First-principles data

formula, symmetry, case, theory, remark, density of states within about 0.4 eV of the Fermi level [states/eV per atom]
Zr3TaS8, R-3m, -, HISS, -, 0.274
Mg3Pd12Ga, P4/mmm, "Cd substituting for Pd (site 4 of 5), 1 in 24", r2SCAN meta-GGA, -, 0.712
orthorhombic Mg1 Sr5 Zn2, Fmmm, "Zr incorporated on the Sr sublattice (9-fold site), 1 in 20", DFT (PBEsol), -, 1.101
trigonal Hf1 Se2 Te2 Zr1, P3m1, "In incorporated on the Zr sublattice (site 1 of 2), 1 in 6", optB88-vdW, -, 0.264
orthorhombic Mo3 Rh5, Amm2, "neutral Rh monovacancy (site 1 of 3), 32-atom cell", HSE06 hybrid DFT, -, 0.629
tetragonal N1 Ni2 Si2 Sr1, I4/mmm, "Ca incorporated on the Sr sublattice, 1 in 5", SOGGA11, -, 0.359
cubic Cu1 Pt7, Fm3̄m, "Sc incorporated on the Cu sublattice, 1 in 4", r2SCAN+SOC, doubtful, 1.015
rhombohedral Mo1 Ta7, R3̄m, "neutral Ta monovacancy (next to 14 Ta), 32-atom cell", DFT (PBEsol), -, 1.124